{"formula": "Hf₄GeSi", "sg": "I422", "xc": "DFT (r2SCAN)", "states at Fermi level with spin-orbit coupling [per eV per atom]": 0.37}
{"formula": "Ir₂O₅", "sg": "C2/c", "xc": "DFT (r2SCAN)", "net moment [μB per atom]": 0.00}